{"formula": "gaseous Ta(OMe)4", "case": "name: tetramethoxotantalum", "xc": "ωB97M-V//ωB97X-D3(BJ)", "remark": "not checked against measurements", "vertical ionization energy [eV]": 6.56, "AIE [eV]": 4.50, "vertical electron affinity (VEA) [eV]": 0.26, "adiabatic electron affinity E_ea [eV]": 0.74, "anion VDE [eV]": 1.16}
{"formula": "gaseous InH2(hmds)", "case": "name: (bis(trimethylsilyl)amido)dihydridoindium", "xc": "ωB97M-V//ωB97X-D3(BJ)", "remark": "not checked against measurements", "vertical ionization energy [eV]": 8.32, "AIE [eV]": 7.71, "adiabatic electron affinity E_ea [eV]": 0.87, "anion VDE [eV]": 1.85}
{"formula": "gaseous BMe2(OEt)", "case": "name: ethoxydimethylborane", "xc": "r2SCAN-D4//ωB97X-D3(BJ)", "remark": "not checked against measurements", "vertical ionization energy [eV]": 9.78, "AIE [eV]": 9.10}
{"formula": "gaseous Zr(NH2)", "case": "name: amidozirconium", "xc": "PBE0-D3(BJ)//ωB97X-D3(BJ)", "remark": "not checked against measurements; a ground state's spin is unsure", "vertical ionization energy [eV]": 5.91, "AIE [eV]": 5.89, "adiabatic electron affinity E_ea [eV]": 0.58}
{"formula": "gaseous GeHF", "case": "name: fluorogermylene", "xc": "CCSD(T)//ωB97X-D3(BJ)", "vertical ionization energy [eV]": 10.05}
{"formula": "gaseous AlFCl2", "case": "name: dichlorofluoroaluminium", "xc": "B2GP-PLYP-D3(BJ)//ωB97X-D3(BJ)", "vertical ionization energy [eV]": 12.20, "AIE [eV]": 11.64}
{"formula": "gaseous Ir(SiH3)", "case": "name: (silyl)iridium", "xc": "B2GP-PLYP-D3(BJ)//ωB97X-D3(BJ)", "remark": "not checked against measurements", "vertical ionization energy [eV]": 8.69, "adiabatic ionization energy (rearranged cation) [eV]": 7.02, "adiabatic electron affinity E_ea [eV]": 1.94, "anion VDE [eV]": 2.04}
{"formula": "gaseous Co(EtCp)2", "case": "name: bis(ethylcyclopentadienyl)cobalt", "xc": "ωB97M-V//ωB97X-D3(BJ)", "remark": "the double hybrid and the other functionals disagree", "vertical ionization energy [eV]": 5.49, "AIE [eV]": 5.30}
{"formula": "gaseous SnMe2(OH)", "case": "name: hydroxodimethyltin", "xc": "r2SCAN-D4//ωB97X-D3(BJ)", "remark": "not checked against measurements", "vertical ionization energy [eV]": 7.53, "AIE [eV]": 6.70, "vertical electron affinity (VEA) [eV]": 1.09, "adiabatic electron affinity E_ea [eV]": 1.77, "anion VDE [eV]": 2.29}
{"formula": "gaseous CFI", "case": "name: fluoroiodomethylene", "xc": "PBE0-D3(BJ)//ωB97X-D3(BJ)", "vertical ionization energy [eV]": 9.71, "AIE [eV]": 9.15}
{"formula": "gaseous GeF3(NH2)", "case": "name: aminotrifluorogermane", "xc": "PBE0-D3(BJ)//ωB97X-D3(BJ)", "remark": "not checked against measurements", "vertical ionization energy [eV]": 11.60, "AIE [eV]": 10.66, "adiabatic electron affinity E_ea [eV]": 0.78, "anion VDE [eV]": 3.15}
{"formula": "gaseous InMe(hfac)", "case": "name: (hexafluoroacetylacetonato)(methyl)indium", "xc": "r2SCAN-D4//ωB97X-D3(BJ)", "remark": "not checked against measurements", "vertical ionization energy [eV]": 7.84, "AIE [eV]": 6.77, "vertical electron affinity (VEA) [eV]": 1.60, "adiabatic electron affinity E_ea [eV]": 2.19, "anion VDE [eV]": 2.74}
{"formula": "gaseous YCl2", "case": "name: yttrium dichloride", "xc": "PBE0-D3(BJ)//ωB97X-D3(BJ)", "remark": "not checked against measurements", "vertical ionization energy [eV]": 6.71, "AIE [eV]": 6.57, "vertical electron affinity (VEA) [eV]": 1.29, "adiabatic electron affinity E_ea [eV]": 1.36, "anion VDE [eV]": 1.53}
{"formula": "gaseous GaCl(NMe2)2", "case": "name: chlorobis(dimethylamido)gallium", "xc": "B2GP-PLYP-D3(BJ)//ωB97X-D3(BJ)", "vertical ionization energy [eV]": 7.94}
{"formula": "gaseous IO", "case": "name: iodine monoxide", "xc": "B2GP-PLYP-D3(BJ)//ωB97X-D3(BJ)", "remark": "not checked against measurements", "vertical ionization energy [eV]": 9.60, "vertical electron affinity (VEA) [eV]": 2.36, "adiabatic electron affinity E_ea [eV]": 2.43, "anion VDE [eV]": 2.46}
{"formula": "gaseous HfCl2(NH2)2", "case": "name: diamidodichlorohafnium", "xc": "B2GP-PLYP-D3(BJ)//ωB97X-D3(BJ)", "remark": "not checked against measurements", "vertical ionization energy [eV]": 9.88, "AIE [eV]": 9.17, "adiabatic electron affinity E_ea [eV]": 0.17, "anion VDE [eV]": 1.68}